First-principles data

According to r2SCAN on r2SCAN+rVV10 geometries, a surface O atom (bonded to H and 2 Hf; 1.3 Å below the surface's top heavy atom; one of 5 alike) of OH-terminated amorphous HfO2 (6.7 OH nm⁻²) (remark: one small patch, and a learned potential made the glass) has a Bader atomic charge q(O) in the electronic ground state of -1.31 e, an O Bader charge (core-hole state, incl. hole charge) of -0.96 e and a peak-to-peak variation of the initial-state oxygen 1s shift among like atoms of 0.46 eV.
According to r2SCAN on r2SCAN+rVV10 geometries, an O atom (in CH3O3S; bonded to S, and to Al of the surface) of reacted MeSO3H (split into CH3O3S (on Al) and H (on O)) on OH-terminated amorphous Al2O3 (7.2 OH nm⁻²) (coverage 0.90 per nm²) (remark: one small patch, and a learned potential made the glass; the surface is metastable, as it has a lower form; other products may be lower) has a Bader atomic charge q(O) in the electronic ground state of -1.44 e, an O Bader charge (core-hole state, incl. hole charge) of -0.81 e and a Bader electrons gained by the adsorbate upon core-hole creation (overestimates the charge transfer) of 0.11.
According to r2SCAN, Ge on Si's site next to Mg on Si's site in α-quartz SiO2 (space group P3221) (charge -2, atom: O with 1 Ge at 1.68 Å and 1 Mg at 1.92 Å, 1.7 Å from the defect) has a ground-state q_Bader(O) of -1.31 e and a shift in the QTAIM atomic charge of O from its value in the defect-free crystal of 0.32 e.
According to r2SCAN, Sb on Zn's site in wurtzite ZnO (space group P63mc) (charge +1, atom: O with 1 Sb at 2.04 Å and 3 Zn at 2.08 to 2.09 Å, 2.0 Å from the defect) has a ground-state q_Bader(O) of -1.28 e and a shift in the QTAIM atomic charge of O from its value in the defect-free crystal of -0.01 e.
According to r2SCAN, an O self-interstitial (O_i) in monoclinic zirconium(IV) oxide (charge 0, on the O site with 3 Zr at 2.05 to 2.16 Å) has a net Bader charge of one oxygen atom located 0.0 Å from the centre of the defect of -0.70 e, a net Bader charge of one oxygen atom located 1.5 Å from the centre of the defect of -0.71 e, a net Bader charge of one zirconium atom located 2.2 Å from the centre of the defect of 2.65 e, a net Bader charge of one zirconium atom located 2.3 Å from the centre of the defect of 2.66 e, a net Bader charge of one zirconium atom located 2.4 Å from the centre of the defect of 2.66 e and a net Bader charge of one oxygen atom located 2.5 Å from the centre of the defect of -1.29 e.
At the r2SCAN level, the vacancy–Hf complex (V_Zn–Hf_In) in indium gallium zinc oxide (InGaZnO4) (space group P2/m) (Ga and Zn ordered in rows, charge -1, on the In site with 6 O at 2.17 to 2.23 Å) shows a mean Bader charge on 3 O atoms at 3.1 Å from the defect centre of -1.28 e, a net Bader charge of one oxygen atom located 3.2 Å from the centre of the defect of -1.33 e, a net Bader charge of one oxygen atom located 3.7 Å from the centre of the defect of -1.28 e, a net Bader charge of one oxygen atom located 3.8 Å from the centre of the defect of -1.31 e, a net Bader charge of one zinc atom located 4.3 Å from the centre of the defect of 1.33 e and a net Bader charge of one gallium atom located 4.4 Å from the centre of the defect of 1.94 e.